shorted capacitor of polar (Pca21) Hf0.5Zr0.5O2 (001) on Ti-ended TiN(111) and under W(110), 8 cation planes thick, ordered alloy, rock-salt TiN and bcc W strained to fit the film, abrupt single-domain model, polarization counted from cubic fluorite, polarized toward the top interface
functional: TASK on r2SCAN+rVV10 geometries
remark: not checked against measurements
E_z in the film (+z along the out-of-plane polarization): 6.2 MV/cm

the reaction CH2NCH2* → CH2NCH* + H* on Al-terminated Ni2Al3(10-11)
functional: harmonic transition-state theory on optB88-vdW//rev-vdW-DF2
remark: the same calculation in rev-vdW-DF2 missed its lab check on barriers
log10 k_f(200 °C) in s⁻¹: 6.3
log10 k_f(300 °C) in s⁻¹: 7.5
log10 k_f(400 °C) in s⁻¹: 8.3
base-10 logarithm of the per-site reverse rate constant in s⁻¹ at 300 °C and unit coverages: 6.9

extra Fe atom in OSG (SiCOH) in which one quarter of the bridges are CH₂, defect charge +2, E_F at mid-gap, mean over cells (lowest-energy site in each)
functional: r²SCAN
remark: not checked against measurements; the glass is a bond-switching model
solution energy relative to bulk Fe: 4.78 eV
solution energy relative to an isolated Fe atom: 0.15 eV

loss of one F atom from adsorbed SiF(CH₃)₂ to the Pt(111) surface, leaving Si(CH₃)₂* and F*
functional: harmonic transition-state theory on r2SCAN+rVV10//rev-vdW-DF2
remark: the same calculation in rev-vdW-DF2 missed its lab check on barriers
log10 k_f(200 °C) in s⁻¹: -3.2
log10 k_f(300 °C) in s⁻¹: -0.3
log10 k_f(400 °C) in s⁻¹: 1.6
base-10 logarithm of the per-site reverse rate constant in s⁻¹ at 300 °C and unit coverages: 11.4

[Fe(CN)₂(H₂O)₄]⁺(aq)/[Fe(CN)₂(H₂O)₄](aq) half-cell, ligand, in any protonation state: cyanide
functional: r2SCAN-D4/SMD//B3LYP-D4 with 12 explicit outer waters
remark: the method's mean absolute error on like measurements is 0.30 V
standard redox potential (vs. SHE): 0.20 V

the aqueous cleavage of the Si-N bond of Si(NHSiH3)2(NH2)-NH2 (a cluster model of silicon nitride) by H3PO4, 3 further explicit waters, etchant at 1 mol/L, associative path
functional: ωB97M-V/SMD//B3LYP-D4
remark: this method missed its lab check; rough, as its top isn't a saddle; ωB97M-V's Si-N barriers are far below those from measured etch rates
ΔG‡ at 25 °C (maximum rise in G from the reactants or any prior minimum): 13.6 kJ mol⁻¹
log10 of the per-bond transition state theory rate in s⁻¹ at 25 °C in 1 M etchant: 10.4

aqueous-phase oxidation of SiF₃-SnH₃ (a cluster representing SiGeSn) at the Si-Sn bond by the HO₂⁻ ion, 3 further explicit waters, etchant at 1 mol/L, a second alternative to the lowest path found, multistep oxidation
functional: ωB97M-V/C-PCM//B3LYP-D4
remark: this method missed its lab check
ΔG‡ at 25 °C (maximum rise in G from the reactants or any prior minimum): 58.9 kJ mol⁻¹

gas-phase reaction LaCp2(NMe2) → LaCp2 + NMe2
functional: a collision-limit estimate on PBE0-D3(BJ)
remark: not checked against measurements
upper-bound log10 k(p→∞) at 200 °C, with k in s⁻¹: -15.4
upper-bound log10 k(p→∞) at 300 °C, with k in s⁻¹: -9.2
upper-bound log10 k(p→∞) at 400 °C, with k in s⁻¹: -4.8